Computed values

Crystal, System, Theory, Remark, Result
Ti-doped Σ9 (114)[1-10] symmetric tilt grain boundary in fcc Cu, "occupying Cu lattice sites, 0.92 solutes per nm²", LAK + Landauer transport, the same calculation in r2SCAN missed its lab check on pure metals' clean boundaries; a lower structure may exist; may not be converged, solute-induced increase in specific grain boundary resistance 0.148 fΩ m²; specific resistance 0.270 fΩ m²; average electron reflection coefficient 23.4 %; area-normalized Landauer conductance 0.8649 ×10¹⁵ S/m²
interstitial F at the Σ11 (113)[1-10] symmetric tilt grain boundary in fluorite CoSi2, solute coverage 1.07 atoms/nm², LAK + Landauer transport, the same calculation in r2SCAN missed its lab check on pure metals' clean boundaries; may not be converged, solute-induced increase in specific grain boundary resistance -0.22 fΩ m²; specific resistance 1.84 fΩ m²; average electron reflection coefficient 59.4 %; area-normalized Landauer conductance 0.3225 ×10¹⁵ S/m²
interstitial B at the (211) twin boundary in θ-CuAl2, 2.71 solute atoms per nm², r²SCAN + Landauer transport, this method missed its lab check on pure metals' clean boundaries; may include another fault beside the boundary; the solute changed the boundary's structure; may not be converged, solute-induced increase in specific grain boundary resistance 0.194 fΩ m²; specific resistance 1.11 fΩ m²; average electron reflection coefficient 51.3 %; area-normalized Landauer conductance 0.4631 ×10¹⁵ S/m²
Ti at the Σ9 (114)[1-10] symmetric tilt boundary in body-centred cubic Mo, "occupying Mo lattice sites, 4.75 solutes per nm²", LAK + Landauer transport, the same calculation in r2SCAN missed its lab check on pure metals' clean boundaries; may not be converged, solute-induced increase in specific grain boundary resistance 0.024 fΩ m²; specific resistance 0.983 fΩ m²; average electron reflection coefficient 53.8 %; area-normalized Landauer conductance 0.5476 ×10¹⁵ S/m²
Ti on the Ni site at the Σ3 (112)[1-10] symmetric tilt grain boundary of CsCl-type NiAl, solute coverage 4.98 atoms/nm², r²SCAN + Landauer transport, this method missed its lab check on pure metals' clean boundaries; may not be converged, solute-induced increase in specific grain boundary resistance 1.09 fΩ m²; specific resistance 1.38 fΩ m²; average electron reflection coefficient 59.1 %; area-normalized Landauer conductance 0.4283 ×10¹⁵ S/m²
MoSi2 (C11b structure) with Mo replaced by Ta at the (112)[1-10] STGB, solute coverage 1.22 atoms/nm², LAK + Landauer transport, "the same calculation in r2SCAN missed its lab check on pure metals' clean boundaries; may not be converged; sensitive to the cell, as the crystal has few channels", solute-induced increase in specific grain boundary resistance 8.5 fΩ m²; specific resistance 24.9 fΩ m²; average electron reflection coefficient 74.3 %; area-normalized Landauer conductance 0.02983 ×10¹⁵ S/m²
Ta at the symmetric tilt GB in hcp Ru with boundary plane (10-12) and tilt axis [1-210], "occupying Ru lattice sites, 5.84 solutes per nm²", r²SCAN + Landauer transport, this method missed its lab check on pure metals' clean boundaries; may not be converged, solute-induced increase in specific grain boundary resistance 0.074 fΩ m²; specific resistance 0.618 fΩ m²; average electron reflection coefficient 51.8 %; area-normalized Landauer conductance 0.8387 ×10¹⁵ S/m²
Cl substituting for Sc at the Σ11 (113)[1-10] symmetric tilt grain boundary in L12 Al3Sc, 0.9 solute atoms per nm², PBEsol + Landauer transport, the same calculation in r2SCAN missed its lab check on pure metals' clean boundaries; may not be converged, solute-induced increase in specific grain boundary resistance -0.15 fΩ m²; specific resistance 1.57 fΩ m²; average electron reflection coefficient 47.4 %; area-normalized Landauer conductance 0.3024 ×10¹⁵ S/m²
Mn on the Al site at the Σ3 (111)[1-10] symmetric tilt grain boundary of CsCl-type RuAl, solute coverage 6.49 atoms/nm², LDA + Landauer transport, the same calculation in r2SCAN missed its lab check on pure metals' clean boundaries; the solute hardly binds there; the solute's site lies off the boundary plane; what a magnetic solute adds depends strongly on the functional; may not be converged, solute-induced increase in specific grain boundary resistance 0.32 fΩ m²; specific resistance 1.81 fΩ m²; average electron reflection coefficient 71.5 %; area-normalized Landauer conductance 0.3946 ×10¹⁵ S/m²
S at the Σ11 [1-10] symmetric tilt grain boundary with (113) boundary plane in fcc Ir, "occupying Ir lattice sites, 8.16 solutes per nm²", r²SCAN + Landauer transport, this method missed its lab check on pure metals' clean boundaries; may not be converged, solute-induced increase in specific grain boundary resistance 0.525 fΩ m²; specific resistance 0.809 fΩ m²; average electron reflection coefficient 62.2 %; area-normalized Landauer conductance 0.7691 ×10¹⁵ S/m²
P in place of Ti at the (131) twin boundary in C54-phase TiSi2, "areal solute density 2.74 atoms/nm², lattice parameters ordered a < b < c", r²SCAN + Landauer transport, this method missed its lab check on pure metals' clean boundaries; may not be converged, solute-induced increase in specific grain boundary resistance -0.17 fΩ m²; specific resistance 1.77 fΩ m²; average electron reflection coefficient 52.5 %; area-normalized Landauer conductance 0.2962 ×10¹⁵ S/m²
Sc at the Σ11 (113)[1-10] symmetric tilt grain boundary in fcc Rh, "substituting for Rh, 8.35 solute atoms per nm²", PBEsol + Landauer transport, the same calculation in r2SCAN missed its lab check on pure metals' clean boundaries; may not be converged, solute-induced increase in specific grain boundary resistance 0.701 fΩ m²; specific resistance 0.902 fΩ m²; average electron reflection coefficient 67.9 %; area-normalized Landauer conductance 0.7525 ×10¹⁵ S/m²
F at the asymmetric 52.2° grain boundary (3 -4 0)/(2 -11 10) (Σ75) in bcc W, "lowest arrangement found, 2.66 solute atoms per nm²", LAK + Landauer transport, the same calculation in r2SCAN missed its lab check on pure metals' clean boundaries; the solute changed the boundary's structure, solute-induced increase in specific grain boundary resistance 0.020 fΩ m²; specific resistance 2.02 fΩ m²; R̄ (incident from (3 -4 0) grain) 59.0 %; R̄ (incident from (2 -11 10) grain) 58.8 %; area-normalized Landauer conductance 0.2913 ×10¹⁵ S/m²
Si substituting for Ni at the (101) twin boundary in MnP-type NiSi, 0.99 solute atoms per nm², LAK + Landauer transport, the same calculation in r2SCAN missed its lab check on pure metals' clean boundaries; a lower structure may exist; may not be converged, solute-induced increase in specific grain boundary resistance -0.15 fΩ m²; specific resistance 1.60 fΩ m²; average electron reflection coefficient 49.7 %; area-normalized Landauer conductance 0.3107 ×10¹⁵ S/m²